Computed values

At the r2SCAN ΔSCF on r2SCAN+rVV10 geometries level, a surface Rh atom (bonded to 9 Rh, and to 2 C of the adsorbate; 0.2 Å above the adsorbate-free surface's top heavy atom) beside intact adsorbed dicobalt hexacarbonyl tert-butylacetylene on clean Rh(111) surface (coverage 1.01 per nm²) (remark: its lab check passed, but had no case like this; partly dissociated, with a bond stretched by over 18%; at best metastable, as a reacted form is lower) shows a ΔBE_initial(Rh 3d5/2) vs. substrate peak of -0.29 eV and a Rh 3d5/2 XPS shift due to final-state effects, measured from the substrate's own peak of 0.20 eV.